Calculated properties

## Mo(NH)Br* → Mo(HBr)N* on the Mo/N-terminated β-Mo₂N(001) surface
RPBE//rev-vdW-DF2 results
remark: a lower path, on which other bonds change too, may exist; only an estimate, as no saddle converged
activation energy from the adsorbed reactant: 2.41 eV

## CH₃CH(CH₃)CHC(CH₃)CH₃* → CH₃C(CH₃)CHC(CH₃)CH₃* + H* on Ru(10-11)
RPBE//rev-vdW-DF2 results
remark: the reactant is unbound in this method, so this means little
activation energy from the adsorbed reactant: 0.41 eV

## the reaction Ni(CH3NC(CH3)NCH2)* → Ni* + CH3NC(CH3)NCH2* on Ni-terminated δ-Ni2Si(100) (axes b < a < c)
rev-vdW-DF2 results
remark: this method missed its lab check
activation energy from the adsorbed reactant: 0.34 eV

## NO* → N* + O* on Rh(211)
optB88-vdW//rev-vdW-DF2 results
remark: the same calculation in rev-vdW-DF2 missed its lab check
activation energy from the adsorbed reactant: 0.59 eV